DFT results

formula, system, method, remark, result
OH-terminated α-cristobalite SiO2(101) bearing 4.9 single Si–OH groups per square nanometer, "C atom (in C6H20Hf2N3O3; bonded to 3 H and N; one of 6 alike) of the adsorbed product of the step Hf-O-H* + Hf(NMe2)4 → Hf-O-Hf(NMe2)3* + HNMe2 (earlier: HfCl4 binds at O-H and loses Cl as HCl, then H2O replaces the grafted group's Cl with OH, releasing HCl (three times)), coverage = 0.61/nm2", r2SCAN ΔSCF on r2SCAN+rVV10 geometries, not checked against measurements; the product may have lower forms, C 1s core-level shift with respect to C bound to 3 H and N in gas-phase Hf(NMe2)4 -0.25 eV; initial-state C 1s binding energy shift (vs. C bound to 3 H and N in gaseous TDMAH) 0.38 eV; final-state relaxation part of the C 1s chemical shift relative to C bonded to 3 H and one N in an isolated Hf(NMe2)4 molecule -0.63 eV
clean RuAl(110) surface, "C atom (in C2H5S; bonded to 3 H and C) of reacted EtSH (split into C2H5S (on Ru) and H (on Ru)), coverage = 1.00/nm2", r2SCAN ΔSCF on r2SCAN+rVV10 geometries, not checked against measurements; other products may be lower, "core-level C 1s binding-energy shift (relative to C bonded to 3 H and C in gaseous EtSH, after adding the adsorbate-free surface's work function) -1.38 eV; initial-state part of the C 1s shift (relative to C bonded to 3 H and C in gaseous EtSH, after adding the adsorbate-free surface's work function) 0.55 eV; final-state (screening) part of the C 1s shift (relative to C bonded to 3 H and C in gaseous EtSH, after adding the adsorbate-free surface's work function) -1.93 eV"